{"compound": "monoclinic TiSi2O6", "space_group": "No. 5", "method": "PBE", "lattice constant a [Å]": 9.479, "lattice constant b [Å]": 5.059, "lattice constant c [Å]": 5.773, "density [g/cm³]": 2.400, "mean distance to the nearest neighbour [Å]": 1.653, "β of the conventional cell [°]": 91.16}
{"compound": "B2 MgY", "measured": "a = 3.76 Å (CsCl type)", "method": "r2SCAN", "lattice constant a [Å]": 3.812, "density [g/cm³]": 3.393, "mean distance to the nearest neighbour [Å]": 3.301}
{"compound": "monoclinic ordered Zr0.6Ti0.4N", "space_group": "No. 12", "method": "PBE", "lattice constant a [Å]": 9.973, "lattice constant b [Å]": 4.486, "lattice constant c [Å]": 7.060, "density [g/cm³]": 6.513, "mean distance to the nearest neighbour [Å]": 2.187, "β of the conventional cell [°]": 134.8}
{"compound": "trigonal ordered Cd0.5Zn0.5O", "space_group": "No. 156", "system": "-2.4% biaxial strain in the (0001) plane", "method": "PBEsol", "lattice constant a [Å]": 3.292, "lattice constant c [Å]": 5.758, "density [g/cm³]": 6.446, "mean distance to the nearest neighbour [Å]": 2.003, "shortest distance from Zn to its first shell of neighbours [Å]": 1.925, "longest distance from Zn to its first shell of neighbours [Å]": 2.006}